Simulation summary

When SiHBr2 on Si-terminated hexagonal MoSi2(10-11) is calculated with rev-vdW-DF2 (remark: the surface itself rearranges; some starts fell apart, so it may be short-lived), the shortest Si–Mo bond length between adsorbate and surface is 2.48 angstrom, the shortest Si-Si bond length at the adsorbate/surface interface is 2.59 angstrom, the shortest H–Mo bond length between adsorbate and surface is 1.94 angstrom, the shortest Br–Si bond length between adsorbate and surface is 2.63 angstrom, the longest Br–Si bond in the adsorbed species is 2.46 angstrom and the r(Si–H) within the adsorbate is 1.66 angstrom.

When Si(OEt)4 adsorbed on bare Mo(110) (coverage 0.89 per nm², intact) is calculated with r²SCAN+rVV10 (remark: partly dissociated, with a bond stretched by over 18%), the shortest bond from adsorbate Si to surface Mo is 2.58 angstrom, the shortest bond from adsorbate O to surface Mo is 2.18 angstrom, the largest change in silicon-oxygen bond length on adsorption is 0.318 angstrom, the largest change in carbon-oxygen bond length on adsorption is 0.031 angstrom and the largest change in carbon-hydrogen bond length on adsorption is 0.018 angstrom.

When SiH3SiHSiH3 adspecies on the Si termination of Mo3Si(110) is calculated with rev-vdW-DF2 (remark: an adsorbate has partly split), the shortest Si–Mo bond length between adsorbate and surface is 2.52 angstrom, the shortest Si-Si bond length at the adsorbate/surface interface is 2.31 angstrom, the shortest H–Mo bond length between adsorbate and surface is 1.83 angstrom, the longest Si–H bond in the adsorbed species is 1.69 angstrom and the length of the longest Si-Si bond within the adsorbed species is 2.70 angstrom.